Computed values

compound; symmetry; system; functional; remark; result
NpAsS (100) surface; P4/nmm, no. 129; slab thickness = 7.6 Å; PBEsol; -; "density of states within about 0.2 eV of the Fermi level 2.003 states/eV per atom; spin polarisation near the Fermi level 88.38 %; largest spin moment on one atom 3.360 μB"
InMgLi2; Fm-3m, no. 225; -; HSE06; -; "density of states within about 0.2 eV of the Fermi level 0.265 states/eV per atom; mean Fermi velocity 11.36 10⁵ m/s"
Cu4PdPt4; I4/mmm, no. 139; -; PBEsol; -; "density of states within about 0.2 eV of the Fermi level 0.707 states/eV per atom; shear modulus (Hill average) 71.46 GPa; Young's modulus (Hill average) 193.7 GPa; elastic constant C11 346.8 GPa; elastic constant C12 129.6 GPa; elastic constant C13 190.2 GPa"
CoNi4Cu; P4/mmm; (101) surface, 7.2 Å film; HSE06; doubtful: the cells may be in different spin or electronic states, so their differences needn't come from the stated change; "density of states within about 0.2 eV of the Fermi level 0.251 states/eV per atom; spin polarisation near the Fermi level -8.46 %; largest spin moment on one atom 2.177 μB"
RuTaTi4 (010) surface; C2/m, no. 12; slab thickness = 6.7 Å; PBEsol; -; density of states within about 0.2 eV of the Fermi level 1.455 states/eV per atom
PtHfSe3Te; C2/m, no. 12; 2D form, 2 monolayers; r²SCAN+rVV10; -; density of states within about 0.2 eV of the Fermi level 0.189 states/eV per atom
CrMoTa2N4 (11-20) surface; P-6m2, no. 187; slab thickness = 4.2 Å; r²SCAN; -; density of states within about 0.2 eV of the Fermi level 0.553 states/eV per atom
La3Bi7; -; (010) film, about 13 Å thick, with Sb for the outermost Bi; HSE06; -; density of states within about 0.2 eV of the Fermi level 0.408 states/eV per atom
Ni2Ti3Si4 (001) surface; C2/m, no. 12; slab thickness = 20.4 Å; PBEsol; -; density of states within about 0.2 eV of the Fermi level 0.533 states/eV per atom
ZrScGe (001) surface; P4/nmm, no. 129; slab thickness = 15.0 Å; rev-vdW-DF2; -; density of states within about 0.2 eV of the Fermi level 0.718 states/eV per atom
ScTeSe4; C2/m, no. 12; 2D form, 1L nanosheet; r²SCAN+rVV10; -; density of states within about 0.2 eV of the Fermi level 0.511 states/eV per atom
Al5NiCo4 (101) surface; P4/mmm, no. 123; slab thickness = 11.0 Å; PBEsol; -; "density of states within about 0.2 eV of the Fermi level 0.646 states/eV per atom; spin polarisation near the Fermi level -2.76 %; largest spin moment on one atom 1.319 μB"
Nb2Se; -; (100) film, about 14 Å thick, with Ta for the outermost Nb; optB88-vdW; -; density of states within about 0.2 eV of the Fermi level 0.520 states/eV per atom
BiSb2Te4; R-3m, no. 166; 2D form, 1L nanosheet; HSE03; doubtful; density of states within about 0.2 eV of the Fermi level 0.507 states/eV per atom
BiSnAu2; -; film with its surfaces parallel to the (001) planes, ~8 Å slab cut parallel to {10-10} of the hexagonal parent structure, with Sb occupying the outermost Bi sites; PBEsol; -; density of states within about 0.2 eV of the Fermi level 0.464 states/eV per atom
GaIn2Mg3Ca3; -; film with its surfaces parallel to the (10-10) planes, film thickness ~14 Å, plane indexed on the ordered lattice, Sr replacing the outermost Ca atoms; r²SCAN; doubtful; density of states within about 0.2 eV of the Fermi level 0.550 states/eV per atom
RhMoP (010) surface; Pnma, no. 62; slab thickness = 5.8 Å; r²SCAN+rVV10; -; density of states within about 0.2 eV of the Fermi level 0.486 states/eV per atom
NbTi2Si6 (001) surface; C222, no. 21; slab thickness = 19.7 Å; LDA; -; density of states within about 0.2 eV of the Fermi level 0.463 states/eV per atom
Mo3Nb2Ti (110) surface; P4/mmm, no. 123; slab thickness = 9.0 Å; HSE06; -; density of states within about 0.2 eV of the Fermi level 0.757 states/eV per atom
CaRh2B2; Fddd; (010) surface, 9.2 Å film; LDA; -; density of states within about 0.2 eV of the Fermi level 0.401 states/eV per atom
V (001) surface; Im-3m, no. 229; slab thickness = 7.4 Å; r²SCAN+rVV10; doubtful: a missing or small moment may come from starting with too little spin, or none; density of states within about 0.2 eV of the Fermi level 0.986 states/eV per atom
MoCrAs2 (010) surface; Pmc2_1, no. 26; slab thickness = 6.2 Å; r²SCAN+rVV10; -; density of states within about 0.2 eV of the Fermi level 0.637 states/eV per atom
VTeSe4; C2/m; sheet, 1 layer; r²SCAN+SOC; -; "density of states within about 0.2 eV of the Fermi level 0.189 states/eV per atom; largest spin moment on one atom 1.603 μB; largest orbital moment on one atom, in size 0.039 μB"
TiPtCuAl; F-43m; (110) surface, 10.8 Å film; r²SCAN+SOC; -; density of states within about 0.2 eV of the Fermi level 0.473 states/eV per atom